Calculated properties

According to r2SCAN+rVV10 with dielectric-dependent hybrid r2SCAN band edges, the cubic CuBr(100)/chalcopyrite MgGeP2(001) heterojunction (remark: this method missed its lab check) has a valence band offset (CuBr relative to MgGeP2) of 0.45 eV and a conduction band offset (CuBr relative to MgGeP2) of 0.86 eV.